Simulation summary

At the SevenNet-0 (machine-learned potential) level, orthorhombic InGa5P3As3 (Pmm2) shows a lowest zone-center optical phonon frequency (negative if imaginary) of 53.80 cm⁻¹.